According to r²SCAN, orthorhombic Cu₄ZrHf₂Si₄ in No. 71 has an electrons per atom (filled shells, Hf 5d) of 3.3, a band centre from the Fermi level (filled shells, Hf 5d) of -3.29 eV, an electrons per atom (filled shells, Zr 4d) of 3.3, a band centre from the Fermi level (filled shells, Zr 4d) of -2.65 eV, an electrons per atom (filled shells, Cu 3d) of 9.7 and a band centre from the Fermi level (filled shells, Cu 3d) of -4.38 eV.
According to r²SCAN, cubic EuBa₂SbO₆ in No. 225 has an electrons per atom (filled shells, Ba 5p) of 5.9, a band centre from the valence band top (filled shells, Ba 5p) of -11.43 eV, an electrons per atom (filled shells, Eu 5d) of 1.5, a band centre from the valence band top (filled shells, Eu 5d) of -3.09 eV, an electrons per atom (filled shells, Eu 4f) of 6.2 and a band centre from the valence band top (filled shells, Eu 4f) of -0.96 eV.
At the r²SCAN level, tetragonal Al₂TiGe in No. 139 shows an electrons per atom (filled shells, Ge 4p) of 2.8 and a band centre from the Fermi level (filled shells, Ge 4p) of -4.32 eV.
At the r2SCAN+rVV10 level, monoclinic NbFrBr₆ in No. 15 shows an electrons per atom (filled shells, Nb 4d) of 3.6, an electrons per atom (filled shells, Br 4p) of 5.3 and a band centre from the valence band top (filled shells, Br 4p) of -1.51 eV.